Simulation summary

When the bond-breaking step RhCl(CO)<sub>2</sub>* → Rh(CO)<sub>2</sub>* + chlorine adatom on rhodium (211) with a preadsorbed CH<sub>3</sub> density of 7.5 nm⁻² (1.07 nm² cell) is calculated with optB88-vdW//rev-vdW-DF2 (remark: the same calculation in rev-vdW-DF2 missed its lab check on clean surfaces' barriers; the layer rearranges into a higher form than its reference, and a lower one may exist; the barrier may be too high, as the path starts above the reactants' lowest state; the saddle has no imaginary mode on a rigid slab), the activation barrier from the adsorbed reactant is 0.17 eV.